DFT results

[r²SCAN] theta-Al2O3, oxygen vacancy neighboring a substitutional magnesium impurity at the aluminum site, in its lowest form at each charge (remark: not checked against measurements): lowest principal elastic dipole moment at charge +1 and EF = Ev (positive sign: defect expands the lattice) = 3.5 eV, second-largest principal value of the elastic dipole tensor Pij at q = +1 with the Fermi level at the valence band edge (positive sign for expansion) = 4.5 eV, most positive principal value of the elastic dipole tensor for charge state +1, Fermi level pinned at the VBM (positive for an expansive defect) = 13.2 eV
[RPBE//r2SCAN+rVV10] Si0.5Ge0.5(100)-(2×1), with one F on each dimer atom, etch step (*Ge)(*Si)SiF2 + F2(g) → (*Si)SiF3 + *GeF (F2 breaking the Si-Ge back bond; once the site has reacted with 1 F2), at a site where one Si atom starts bonded to F at 1.59, F at 1.59, Si at 2.34, Ge at 2.38 Å, 1.22 nm² cell (remark: not checked against measurements; one random arrangement of the alloy): E_ads of the reactant prior to reaction (more negative = stronger binding) = 0.20 eV
[r2SCAN ΔSCF on r2SCAN+rVV10 geometries] clean monoclinic HfO2(001) slab, surface Hf atom (bonded to 4 O, and to O of the adsorbate; 0.9 Å below the adsorbate-free surface's top heavy atom) beside intact adsorbed H2O2, coverage 0.95 per nm² (remark: its lab check passed, but had no case like this; the surface is metastable, as it has a lower form; its calibration, in a metal, may not carry over; at best metastable, as a reacted form is lower; a bond of the surface opens; less sure for a transition metal in a compound): Hf 4f7/2 binding energy (referenced to the vacuum level of the adsorbate-free surface, calibrated to one measured line) = 22.34 eV
[r²SCAN] N dopant at the O site of amorphous In-Ga-O with cation ratio In:Ga = 1:5, at an O site originally bonded to Ga at 1.86 Å, Ga at 1.89 Å, In at 2.08 Å (remark: a learned potential made the glass; not checked against measurements, and a related check on crystals missed; a single hole may be bound too weakly; one site in one model; includes a lasting rearrangement of the glass): U_eff = 1.12 eV
[rev-vdW-DF2] CH3CCHC adsorbed on Al/Cu-terminated θ-CuAl2(101) (remark: this method missed its lab check): energy of formation from CH4(g) and H2(g) = 4.58 eV
[harmonic transition-state theory on rev-vdW-DF2] on Cu(111), the step Cu(cyclo-CCHCHCHCH)(a) → Cu(a) + cyclo-CCHCHCHCH(a) (remark: this method missed its lab check on barriers): base-10 logarithm of the per-site reverse rate constant in s⁻¹ at 300 °C and unit coverages = 12.0
[PBEsol ΔSCF on r2SCAN+rVV10 geometries] TiN(111) slab capped by a complete O plane in place of the next N plane, with one O–H bond per three capping O atoms, F atom (in CHF2; bonded to C; accepting an H bond from O; one of 2 alike) of reacted CF2 (turned into CHF2 (with H from the slab, on O)), coverage 1.08 per nm² (remark: not checked against measurements; an idealized termination; other products may be lower; the hole is probably overscreened in this small cell): F 1s binding energy shift relative to F bonded to C in gas-phase CF2 (work function of the adsorbate-free surface added) = -4.10 eV
[RPBE//rev-vdW-DF2] decomposition of chemisorbed or physisorbed CH3 to surface-bound CH2 and H on Al/Ru-terminated RuAl(110): activation energy (Ea) relative to the adsorbed reactant state = 0.32 eV
[harmonic transition-state theory on RPBE//rev-vdW-DF2] dissociation of adsorbed MoO2Cl2 into adsorbed MoO2Cl and Cl on CO-precovered Mo(110) (7.1 CO per nm²), 1.12 nm² cell (remark: may be too fast, as any rise to the separated fragments isn't counted): log10 of the reactive uptake coefficient at 300 °C, excluding site blocking by the layer = 0.0
[HSE06] Mg3CdTe4 (magnesium cadmium telluride) (space group P-43m), substitutional silver impurity at the magnesium site, an ordered alloy: maximum stable charge state = 1 e, minimum stable charge state = -1 e
[r2SCAN-D4//ωB97X-D3(BJ)] gas-phase dissociative electron attachment e⁻ + PMe2(SiMe3) → PMe(SiMe3)⁻ + CH3 (remark: not checked against measurements): thermochemical threshold at 0 K = 1.53 eV
[r²SCAN] amorphous InZnO_x (In/Zn = 1/1), In atom (bonded to 6 O; 3.65 Å from the defect) at an O vacancy (charge 0; the missing O was bonded to 2 In and 2 Zn; nearest metals Zn at 1.7 Å, In at 1.8 Å, In at 2.1 Å, Zn at 2.3 Å and Zn at 3.0 Å) (remark: not checked against measurements; a learned potential made the glass; with the core hole its sign may differ): initial-state contribution to the In 1s binding energy shift from the average over In atoms in the defect-free film = -0.25 eV, In 1s BE shift (initial state only, same atom, defective minus pristine) = 0.04 eV